First-principles data

PBE0@PBE gives quartz (silica) in P3121 a calculated widest gap near the Fermi level of 8.445 eV and a calculated gap between filled and empty levels of 8.445 eV. In the lab, it shows a band gap of 8.9 eV (α-quartz). PBE gives the (110) surface of B2 NiAl in Pm-3m (10.1 Å film) (remark: doubtful: it includes the strain energy of another functional's geometry) a surface energy of 1.54 J/m2. PBE gives manganese substituting for zirconium (Mn_Zr) in zirconium tungsten carbide (ZrWC) in P3m1 (1 in 9) a lattice constant a of 3.119 Å, a lattice constant c of 5.040 Å, a mean distance from the doped site to its 3 nearest neighbours of 2.156 Å and a change in volume per atom of -2.166 %. r2SCAN+rVV10 gives neutral antisite germanium on the silicon sublattice (Ge_Si) in GeSi2O6 in C2 (36-atom cell) a calculated widest gap near the Fermi level of 5.276 eV and a calculated gap between filled and empty levels of 5.276 eV.